Simulation summary

r2SCAN+U predicts that CuO2 (space group #61) has a shear modulus of elasticity of 56 GPa and a Young's modulus E of 145 GPa.